Simulation summary

Crystal, Case, Method, Remark, ⁶⁷Zn NQCC (C_Q) [MHz]
a-InGaZnO4 model prepared by cooling at 270 K/ps, "Zn atom (bonded to 4 O; 3.52 Å from the defect) at an O vacancy holding one H (charge +1; as H on metal; the missing O was bonded to 1 In and 3 Zn; nearest metals Zn at 1.9 Å, Zn at 2.3 Å, In at 2.6 Å, Zn at 2.9 Å and Ga at 3.2 Å)", HSE06 on r²SCAN geometries, such values missed their lab check; a learned potential made the glass; includes a lasting rearrangement of the glass, -9.4